DFT results

Within PET-MAD-S 1.6 (machine-learned potential), monoclinic Hg6S2Se3Te (Pm) is found to have a Voigt–Reuss–Hill shear modulus of 12.52 GPa, a polycrystalline Young's modulus (Hill) of 34.50 GPa, a Hill-averaged Poisson ratio of 0.378, a polycrystalline longitudinal sound velocity of 2.879 km/s, a speed of sound (shear waves, polycrystal) of 1.277 km/s and a θD from elastic constants of 139.0 K.
Within PET-MAD-S 1.6 (machine-learned potential), Cd3Hg4SSe6 (Cm) is found to have a Voigt–Reuss–Hill shear modulus of 13.71 GPa, a polycrystalline Young's modulus (Hill) of 37.56 GPa, a Hill-averaged Poisson ratio of 0.370, a polycrystalline longitudinal sound velocity of 3.133 km/s, a speed of sound (shear waves, polycrystal) of 1.423 km/s and a θD from elastic constants of 155.8 K.
Within MACE-MPA-0 (machine-learned potential), cubic LiScNiSi (F-43m) is found to have a Voigt–Reuss–Hill shear modulus of 80.71 GPa, a polycrystalline Young's modulus (Hill) of 194.8 GPa, a c11 of 186.3 GPa, a c12 of 72.95 GPa, a c44 of 102.3 GPa and a Hill-averaged Poisson ratio of 0.207.
Eu2NiCuAs2 (P-6m2) was studied in MACE-MPA-0 (machine-learned potential), where its Voigt–Reuss–Hill shear modulus equals 37.54 GPa, its polycrystalline Young's modulus (Hill) equals 94.74 GPa, its c11 equals 143.0 GPa, its c12 equals 55.74 GPa, its c13 equals 33.24 GPa and its c33 equals 89.51 GPa.
rhombohedral CrAlF6 (R-3) was studied in PBEsol, where its Voigt–Reuss–Hill shear modulus equals 51.17 GPa, its polycrystalline Young's modulus (Hill) equals 107.1 GPa, its c11 equals 94.21 GPa, its c12 equals -27.55 GPa, its c13 equals 34.18 GPa and its c33 equals 139.2 GPa.
Within r2SCAN, orthorhombic PtCo5Al6 (Cmmm) (remark: doubtful) is found to have a Voigt–Reuss–Hill shear modulus of 100.7 GPa, a polycrystalline Young's modulus (Hill) of 255.3 GPa, a Hill-averaged Poisson ratio of 0.267, a polycrystalline longitudinal sound velocity of 6.478 km/s, a speed of sound (shear waves, polycrystal) of 3.651 km/s and a θD from elastic constants of 529.2 K.
orthorhombic Y2PbSi (Amm2) (on the lattice of Y2SiGe) was studied in MACE-MPA-0 (machine-learned potential), where its Voigt–Reuss–Hill shear modulus equals 53.64 GPa, its polycrystalline Young's modulus (Hill) equals 140.4 GPa, its Hill-averaged Poisson ratio equals 0.309, its polycrystalline longitudinal sound velocity equals 5.036 km/s, its speed of sound (shear waves, polycrystal) equals 2.647 km/s and its θD from elastic constants equals 312.6 K.
rhombohedral SnS2 (R-3m) was studied in rev-vdW-DF2, where its Voigt–Reuss–Hill shear modulus equals 21.49 GPa, its polycrystalline Young's modulus (Hill) equals 53.22 GPa, its c11 equals 121.0 GPa, its c12 equals 31.47 GPa and its c13 equals 12.76 GPa.
orthorhombic In2AlBAs4 (Amm2) was studied in PET-MAD-S 1.6 (machine-learned potential), where its Voigt–Reuss–Hill shear modulus equals 36.93 GPa, its polycrystalline Young's modulus (Hill) equals 93.83 GPa, its Hill-averaged Poisson ratio equals 0.270, its hardness (Vickers, empirical estimate) equals 5.577 GPa, its polycrystalline longitudinal sound velocity equals 4.773 km/s and its speed of sound (shear waves, polycrystal) equals 2.678 km/s.
tetragonal Ba2HfSe4 (I4/mmm) was studied in PET-MAD-S 1.6 (machine-learned potential), where its Voigt–Reuss–Hill shear modulus equals 25.45 GPa, its polycrystalline Young's modulus (Hill) equals 64.99 GPa, its c11 equals 99.67 GPa, its c12 equals 18.48 GPa, its c13 equals 26.59 GPa and its c33 equals 93.81 GPa.
Within r2SCAN, tetragonal MgSc2Fe (P4/mmm) (remark: doubtful: differences from other cells or methods may come from unequal k-meshes, smearings or other settings) is found to have a Voigt–Reuss–Hill shear modulus of 44.11 GPa, a polycrystalline Young's modulus (Hill) of 109.6 GPa, a c11 of 174.9 GPa, a c12 of 19.95 GPa, a c13 of 46.29 GPa and a c33 of 84.92 GPa.
When Ge (Fd-3m) is measured, the shear modulus is 54.8 GPa, the Young's modulus is 138 GPa, the C11 is 129 GPa (single crystal, 300 K), the C12 is 48.3 GPa (diamond, 300 K) and the C44 is 67 GPa (diamond, single crystal). Within r2SCAN, Ge-I is found to have a Voigt–Reuss–Hill shear modulus of 54.09 GPa, a polycrystalline Young's modulus (Hill) of 129.4 GPa, a c11 of 125.3 GPa, a c12 of 43.83 GPa and a c44 of 65.40 GPa.
Within PBEsol, orthorhombic ordered Sn0.2Si0.8 (Imm2) is found to have a Voigt–Reuss–Hill shear modulus of 49.17 GPa, a polycrystalline Young's modulus (Hill) of 121.9 GPa, a Hill-averaged Poisson ratio of 0.240, a hardness (Vickers, empirical estimate) of 7.424 GPa, a polycrystalline longitudinal sound velocity of 6.493 km/s and a speed of sound (shear waves, polycrystal) of 3.799 km/s.
monoclinic Y4CoCuPd (P2/m) was studied in SevenNet-l3i5 (machine-learned potential), where its Voigt–Reuss–Hill shear modulus equals 15.32 GPa, its polycrystalline Young's modulus (Hill) equals 42.26 GPa, its Hill-averaged Poisson ratio equals 0.379, its polycrystalline longitudinal sound velocity equals 3.647 km/s, its speed of sound (shear waves, polycrystal) equals 1.608 km/s and its θD from elastic constants equals 188.9 K.
cubic Sr2CuSb (Fm-3m) (on the lattice of Sr2AuSb) was studied in r2SCAN, where its Voigt–Reuss–Hill shear modulus equals 22.04 GPa, its polycrystalline Young's modulus (Hill) equals 49.88 GPa, its c44 equals 17.84 GPa, its speed of sound (shear waves, polycrystal) equals 2.126 km/s and its θD from elastic constants equals 221.6 K.
monoclinic PbAg2GeS3Se (P21) was studied in PET-OMat-S (machine-learned potential), where its Voigt–Reuss–Hill shear modulus equals 10.13 GPa, its polycrystalline Young's modulus (Hill) equals 27.03 GPa, its Hill-averaged Poisson ratio equals 0.334, its polycrystalline longitudinal sound velocity equals 2.676 km/s, its speed of sound (shear waves, polycrystal) equals 1.337 km/s and its θD from elastic constants equals 153.6 K.